Q: What does r2SCAN+rVV10 give for initially bare Ir(111), after adsorbing 11.8 F per nm² (0.76 nm² cell) (remark: from a provisional projection)?
A: The mean ICOHP of the intact back bonds to Ir before the modification (surface Ir bonded to 1 F of the added atoms) is -1.53 eV and the mean ICOHP of the intact back bonds to Ir after the modification (surface Ir bonded to 1 F of the added atoms) is -1.45 eV.